DFT results

At the HSEsol level, PtCu2Al3 intermetallic (space group P4/mmm) shows a density of electronic states g(E) within roughly 0.2 eV on either side of the Fermi level of 0.191 states/eV per atom.
According to HSE06, barium chromium oxide (BaCr2O5) (space group Pmmn) (uniaxial strain ε = +4.5% along [001]) (remark: doubtful: the result may have an error that comes from the set-up or the analysis) has a max. atomic spin moment ms of 1.642 μ_B.
According to PBEsol, La2Ag3Au (space group Pmm2) has a formation energy from the elements of -0.41 eV/atom.
At the PBEsol+U level, barium platinate (space group P6_3/mmc) (lattice parameters set to BaNiO3 values) shows a theoretical bandgap energy of 0.18 eV.
At the PBEsol level, NbCo5PtAl (space group Amm2) shows a theoretical density of 10.53 g/cm^3, a mean NN distance of 2.491 Å, a lattice parameter along the a axis of 4.090 Å, a cell parameter along the b axis of 5.302 Å, a c of 8.864 Å and an average of the 12 shortest interatomic distances from the Nb site of 2.588 Å.
At the mTASK level, strontium lead telluride (SrPb2Te3) (space group P-3m1) shows an electron effective mass of 0.26 mₑ.
According to G0W0+BSE, AgNCO (space group P2_1/m) has a ground-state direct-exciton binding energy of 0.736 eV and a RI at 589 nm (incl. excitons) of 2.000.
At the r²SCAN level, Li3CoC4 (space group Immm) (remark: doubtful: two programs disagree under PBEsol) shows a lattice parameter along the a axis of 3.441 Å.